Calculated properties

With LDA, we obtain for Te substituting for Bi (Te_Bi) (5-fold site) in At1 Bi1 [C2/m] (site fraction 1/12) (remark: doubtful: the moment doesn't fit the electron count, so bands are partly filled on this k-mesh) a net spin moment of the cell of 0.736 μB and a largest spin moment on one atom of 0.378 μB.

Calculations on a neutral Ca monovacancy (V_Ca) (12-fold site) in Ca4 Ir1 [Pm3̄m] (40-atom supercell) with HSE12s yield a density of states within about 0.4 eV of the Fermi level of 0.519 states/eV per atom.

With r2SCAN, we obtain for Ca1 Cl6 Rb1 V1 [P312] a lattice constant a of 6.723 Å and a lattice constant c of 7.132 Å.

With WC, we obtain for Fe substituting for Ni (Fe_Ni) in Co1 Ni2 Pt1 [P4/mmm] (doped with 25% iron) a density of states within about 0.4 eV of the Fermi level of 1.164 states/eV per atom, a spin polarisation near the Fermi level of -50.31 %, a net spin moment of the cell of 8.937 μB and a largest spin moment on one atom of 2.783 μB.

With r2SCAN, we obtain for Mo3 W4(112̄0) surface [R3m] (8.9 Å thin film) a density of states within about 0.2 eV of the Fermi level of 0.756 states/eV per atom.

With PET-OMat-S (machine-learned potential), we obtain for a neutral Lu vacancy in LuAl3C3 [P63/mmc] (56-atom cell, from the pure elements) a defect formation energy of 5.87 eV.

Calculations on As substituting for S in CsYbS2 [R-3m] (1 in 14) with r2SCAN+SOC (remark: 4f levels left out; 4f moments left out) yield a net spin moment of the cell of 0.978 μB, a largest spin moment on one atom of 0.323 μB and a largest orbital moment on one atom, in size of 0.003 μB.

With rev-vdW-DF2, we obtain for a neutral Se vacancy (4-fold site) in Sn3TeSe3 [P21/m] (28-atom cell, from the pure elements) (remark: doubtful: it includes the strain energy of another functional's geometry) a defect formation energy of 0.90 eV.

Calculations on Al6 Cu3 Rh1 [P3m1] with PBEsol yield a bulk modulus of 125 GPa.

Calculations on a thin (100)-oriented layer of Ca2 Mg1 Pt2 (~9 Å thick, outermost Ca replaced by Ba) with optB88-vdW yield a work function of 1.32 eV.

With r2SCAN, we obtain for Ni substituting for Pt (Ni_Pt) in Ba2 Ga4 Pt1 Zn3 [P4̄m2] (site fraction 1/4) a density of states within about 0.4 eV of the Fermi level of 0.467 states/eV per atom.

With PET-OMat-S+D3(BJ) (machine-learned potential), we obtain for the (100) face of magnesium telluride (MgTe) [P4₂/mnm] (7.8 Å thin film) a surface energy of 0.16 J/m².

With HSE06, we obtain for S substituting for P (S_P) in P2 Sb1 Se3 Y6 [P1̄] (site fraction 1/6) (remark: doubtful: it includes the strain energy of another functional's geometry) a substitution energy of -0.34 eV.

With PET-OMat-S (machine-learned potential), we obtain for Fe4 Ni3 Pt1(112̄0) surface [R3m] (6.4 Å thin film) a surface energy of 2.19 J/m².

With r2SCAN, we obtain for Cd4 Ni1 Pd2 [I4/mmm] a volume of 17.0 Å³ per atom.

In experiments on PbTe (Fm-3m), the ionisation energy is 4.9 eV (photoemission threshold). With LDA, we obtain for B1 lead telluride(110) surface (13.7 Å thin film) an ionization potential of 5.00 eV.